Calculations on LaN2 (C2/c, monoclinic) with MACE-MPA-0 (machine-learned potential) yield an E_f of -0.9 eV/atom.
Calculations on B substituting for C (4-fold site) in SnSi7C2Ge6 (Cm) (1 in 6) with optB86b-vdW (remark: doubtful: it includes the strain energy of another functional's geometry) yield an energy of substitution of -0.7 eV.
With HISS+SOC, we obtain for IrTaO4(100) (C2/m, monoclinic) (film thickness 11.9 Å) an ionization potential of 8.0 eV.
With GGA-PBEsol, we obtain for Fe2Mn(001) (Fmmm, orthorhombic) (film thickness 6.0 Å) a net magnetic moment μ of 1.7 Bohr magnetons per atom.